Simulation summary

At the RPBE ΔSCF on r2SCAN+rVV10 geometries level, a surface Ni atom (bonded to 5 Si, and to Mo of the adsorbate; level with the adsorbate-free surface's top heavy atom) beside reacted Mo(CO)6 (split into C5MoO5 (on Ni and Si) and CO (on Ni)) on bare NiSi(010), in the setting Pnma, whose b is the shortest axis (coverage 0.89 per nm²) (remark: its lab check passed, but had no case like this; the thin slab distorts; the surface is metastable, as it has a lower form; other products may be lower) shows a core-level Ni 2p3/2 binding-energy shift (relative to the substrate's own line) of -0.92 eV.
According to HSE06, near-interface oxygen vacancy in a-HfO2/a-In3GaZn2O8 (at a depth of 0.5 Å in amorphous In3GaZn2O8 from interface 1, with 1 Ga, 1 Hf and 1 Zn nearest neighbors) (remark: one site in one model) has a net spin moment (charge state 0) of 0.00 μB and a shortest distance across the vacancy, Ga-Zn (charge state 0) of 2.48 Å.
At the r2SCAN level, Cl-doped Σ7 (321)[-111] symmetric tilt grain boundary in fcc Ir (replacing Ir at the most compressed boundary site, coverage of one solute atom per 0.83 nm²) (remark: this method missed its lab check) shows a segregation energy from a substitutional site in bulk Ir (negative if bound) of -0.04 eV.
According to HSE06 ΔSCF on r2SCAN+rVV10 geometries, a Cl atom (bonded to Ti; one of 4 alike) of gaseous titanium tetrachloride (TiCl4) (isolated molecule) has a core-level Cl 2p3/2 binding energy (from the vacuum level, calibrated to one measured line) of 206.06 eV and a core-level Cl 2p3/2 binding-energy shift (relative to Cl bonded to H in gaseous HCl) of -1.32 eV.
According to r2SCAN, Zr on In's site in bixbyite In2O3 in Ia-3 (in its lowest form at each charge) (remark: not checked against measurements) has a relaxation volume (charge +1, Fermi level at the valence band top) of -0.3 Å³, a relaxation volume (charge +1, Fermi level at the conduction band bottom) of 5.1 Å³, a slope of the formation energy with tensile biaxial strain in the (001) plane (charge +1, Fermi level at the valence band top, minimum over orientations) of -5 meV/%, a slope of the formation energy with tensile biaxial strain in the (001) plane (charge +1, Fermi level at the valence band top, maximum over orientations) of 9 meV/%, a slope of the formation energy with tensile strain under uniaxial stress along [110] (charge +1, Fermi level at the valence band top, minimum over orientations) of -5 meV/% and a slope of the formation energy with tensile strain under uniaxial stress along [110] (charge +1, Fermi level at the valence band top, maximum over orientations) of 9 meV/%.
According to r2SCAN+rVV10, tetragonal P42/nmc Hf0.5Zr0.5O2 with Sr substituting 3.12% of the cation sites and charge-compensating vacancies on 1.56% of the O sites (epitaxially strained to the (111) plane of the polar phase at -1% biaxial strain, in its own lowest-energy orientation, single Zr16Hf15SrO63 SQS) (remark: not checked against measurements; the tetragonal cell is distorted, and is tetragonal only on average) has a calculated band gap (counting any defect levels) of 4.38 eV.
At the r2SCAN+rVV10 level, 2-atom cobalt cluster on the (110) surface of silicon, each top Si atom capped by one H (energetically lowest form found, including reactive binding to the surface) (remark: it reacts with the surface, and a lower structure may well be missing) shows a shortest Co-Co distance within the cluster of 2.64 Å, a shortest distance to a surface H atom of 1.58 Å, a net Hirshfeld spin moment on the cluster of 1.8 μB and an adhesion energy against the free cluster frozen in this shape (positive if bound) of 5.08 eV.
At the CCSD(T)//ωB97X-D3(BJ) level, the gas-phase ion-pair formation e⁻ + SiMe3(NMe2) → SiMe3⁺ + NMe2⁻ + e⁻ (remark: not checked against measurements) shows a thermochemical threshold energy at 0 K of 9.87 eV.